DFT results

formula; symmetry; case; method; remark; result
diamond cubic Si; Fd-3m; pair made of substitutional gold and vanadium at an interstitial site, net spin 1 μB at charge +1 and 2 μB at charge 0; r2SCAN; may be a broken-symmetry spin state; "ΔQ (+1/0) 0.86 amu^½ Å; maximum ionic displacement between the +1 and 0 charge states 0.04 Å"
Rh; Fm-3m; cleavage through a sheet of Y on Rh sites in the (111) plane, 4.0 Y per nm² or 1 per 4 primitive cells of the plane, neutral cell, cut between atomic planes 2.19 Å apart; r2SCAN; r2SCAN probably overstates the clean faces' magnetism; "largest local moment μ_max for a cleavage gap opened by 2.2 Å without relaxation 0.45 μ_B; maximum local magnetic moment at large rigid separation 0.48 μ_B"
H-covered Si(001)-2×1, strained by −3.0% in its plane; -; neutral Bi atom on Si's site, 2.22 nm² cell; r²SCAN+rVV10; -; "mean length of the Bi atom's bonds to the host (in the second atomic layer) 2.69 Å; mean length of the Bi atom's bonds to the host (in the top atomic layer, without that site's H) 2.69 Å"
MoS2 nanosheet one layer thick, carrying 8.6 Cl adatoms per square nanometre; -; removal of one surface atom as SCl(g), 1.40 nm² cell; r²SCAN+rVV10; "not checked against measurements; a rebuilt layer, which a real surface needn't reach; an upper bound; its electronic state is in doubt"; energy of removal at the most favourable site found, using surface ligands where any are needed 3.37 eV